Calculated properties

compound & space group & theory & theoretical minimum direct band gap [eV] \\
\hline
BiBr2Cl & Imma, #74 & DFT (PBE) & 3.16 \\